Computed values

| Crystal | Symmetry | System | Theory | Remark | Result |
|---|---|---|---|---|---|
| Sn5As4P (100) | I4/mmm, No. 139 | film thickness 8.0 Å | HSE06 | doubtful | near-Fermi-level density of states (DOS, window half-width ≈ 0.2 eV) 0.299 states/eV per atom |
| AgCu4 (110) | P4/mmm, No. 123 | film thickness 7.6 Å | HSE06 | - | near-Fermi-level density of states (DOS, window half-width ≈ 0.2 eV) 0.251 states/eV per atom |
| MgRuAs | P-62m | (10-10) surface, 17.3 Å film | PBEsol | - | near-Fermi-level density of states (DOS, window half-width ≈ 0.2 eV) 0.545 states/eV per atom |
| Y3PdIn2Al3 (10-10) | P-62m, No. 189 | film thickness 12.3 Å | PBEsol | - | near-Fermi-level density of states (DOS, window half-width ≈ 0.2 eV) 0.636 states/eV per atom |
| Sc4TiAs5 | - | (100)-cut slab, around 8 Å thick, {310} surface in the parent cubic setting, substitutional Mg on the outermost Sc sites | PBEsol | - | near-Fermi-level density of states (DOS, window half-width ≈ 0.2 eV) 0.168 states/eV per atom |
| Sc2SiSe | R-3m, No. 166 | - | BEEF-vdW | - | near-Fermi-level density of states (DOS, window half-width ≈ 0.2 eV) 0.221 states/eV per atom; Fermi-surface average of vF 5.099 10⁵ m/s |
| Sc5Bi4Se | - | (001)-cut slab, thickness ≈ 15 Å, indices referred to the ordered cell | PBEsol | - | near-Fermi-level density of states (DOS, window half-width ≈ 0.2 eV) 0.310 states/eV per atom |
| Ca2Ir2InSn3 (010) | Cm, No. 8 | film thickness 6.5 Å | r2SCAN | doubtful | near-Fermi-level density of states (DOS, window half-width ≈ 0.2 eV) 0.651 states/eV per atom |